Computed values

## FeBiCaO₅ (space group P2₁/c, no. 14)
r2SCAN+U results
unsigned on-site spin magnetic moment (Fe, w/ SOC): 3.83 μB

## Ag₂SrGeF₈ (space group P2/m, no. 10)
r²SCAN results
electron occupation of the 2p subshell per fluorine atom: 5.7
occupied F 2p band centre relative to the VBM: -4.33 eV

## ThSiTe (space group I4/mmm)
r2SCAN+rVV10 results
bulk modulus B_0: 81 GPa

## ZrSc₃Ge₂C₂ (space group P3m1, no. 156)
r²SCAN results
V/N: 16.6 A^3/atom

## TlGaTe2 (space group I4/mcm)
r2SCAN+rVV10 results
first-order pressure coefficient of the electronic gap: -176 meV/GPa
theoretical band gap volume deformation potential: 5.04 eV
theoretical volume deformation potential of the minimum direct band gap: 3.42 eV
bulk modulus under hydrostatic loading: 28.6 GPa

## Sc₆Se₂S₃ (space group C2/m, no. 12)
r²SCAN results
CIELAB lightness L*: 81
CIELAB a* (+ red, − green): -3
CIELAB b*: 9
C*_ab: 10

## Ga₄NiBa (space group Pmma, no. 51)
r²SCAN results
DOS(E_F): 0.32 per eV per atom

## calcium ruthenium trioxide (space group Cmcm, no. 63)
r²SCAN results
bulk modulus B_0: 176 GPa

## Ga₁₁O₁₅N (space group P1, no. 1)
r²SCAN results
average partial charge on gallium by Bader partitioning: 1.96 e
average partial charge on oxygen by Bader partitioning: -1.33 e
average partial charge on nitrogen by Bader partitioning: -1.65 e

## La2AuTe (space group Cmcm)
r2SCAN+rVV10 results
N(E_F) with SOC: 0.75 per eV per atom

## Ba2Pt4ZnAs3 (space group P-4m2)
r²SCAN results
electron occupation of the 5p subshell per barium atom: 6.0
Ba 5p-band center vs. E_F (occupied states): -13.26 eV
electron occupation of the 5d subshell per platinum atom: 9.1
Pt 5d-band center vs. E_F (occupied states): -3.39 eV
electron occupation of the 3d subshell per zinc atom: 10
Zn 3d-band center vs. E_F (occupied states): -7.56 eV

## GaRh₃Y₃ (space group Cmcm, no. 63)
r²SCAN results
hyperbolic spectral bandwidth Δ(ħω): 0.00 eV
average interband ε₂ between 800 and 2500 nm: 40